DFT results

formula	symmetry	system	method	result
orthorhombic NbTaCN	Pmm2	-	LDA	density of electronic states g(E) within roughly 0.2 eV on either side of the Fermi level 0.501 states/eV per atom; mean Fermi speed 3.936 10⁵ m/s
β-Ta₂H	-	-	SCAN	density of electronic states g(E) within roughly 0.2 eV on either side of the Fermi level 0.487 states/eV per atom; mean Fermi speed 5.583 10⁵ m/s
CrGe2	P6222	-	GGA-PBEsol	ΔHf 0.0 eV per atom
monoclinic Cd₂Ge₂AsP₃	C2	+1% uniaxial strain along [100]	HSE	volume 23 Å³ per atom